compound	space group	system	method	theoretical energy gap [eV]	measured
CsAlC2O6	R-3	-	DD-RSH-CAM	9.33	-
solid hydrogen peroxide (HO)	-	at 8 GPa	GLLB-SC	8.02	-
tetragonal CoIrAg	I4mm, tetragonal	constrained to the CoNiAg lattice	BEEF-vdW	0.00	-
monoclinic Cd6S3SeTe2	C2/m, monoclinic	-	HSE	0.00	-
orthorhombic SiC	Cmmm, orthorhombic	(001) biaxial strain, ε = +0.8%	rev-vdW-DF2	0.00	unstrained SiC (hexagonal, P63mc): band gap = 3.26 eV
orthorhombic AgCu2Sn	Ama2, orthorhombic	-	r²SCAN	0.00	-
orthorhombic LaAuO3	Ama2, orthorhombic	-	vdW-DF3-opt2	1.83	-
tetragonal Al3P2Sb	I-4m2, tetragonal	+2% (001) biaxial strain, out-of-plane dimension fixed	GLLB-SC	2.01	-
LiMoOsIn	F-43m	-	GGA-PBEsol	0.00	-
cubic LaNi4In	F-43m, cubic	-	GGA-PBEsol	0.00	-
wurtzite ZnS	P63mc	+1.2% uniaxial strain along [11-20]	M06-SX	3.54	unstrained ZnS (2H, P63mc): band gap = 3.91 eV (2 K, gap at Gamma)
cubic Hf3PbO8	P-43m, cubic	-	WC	2.41	-